Crystal & Symmetry & Case & Method & Result \\
\hline
MgO$_8$Sb$_4$ & P$\bar{1}$, triclinic & - & OFR2 & electron effective mass 1.14 electron masses \\
NiF3 & Pm-3m & on the lattice of TiF3 & optB88-vdW & lowest optical phonon at the zone centre (negative if imaginary) 103.4 cm⁻¹ \\
LaCoNiP2 & I-4m2 & +2% biaxial strain in the (001) plane & PBEsol+SOC & density of states within about 0.2 eV of the Fermi level 0.919 states/eV per atom; largest spin moment on one atom 0.686 μB; largest orbital moment on one atom, in size 0.058 μB \\
beta-Bi$_2$O$_{11}$Ti$_4$ & - & uniaxial ε_[010] = +1%, ε$_⊥$ = 0 & PET-OMAD-S (machine-learned potential) & energy relative to the unstrained cell 1.201 meV/atom; uniaxial stress, positive in tension 3.175 GPa \\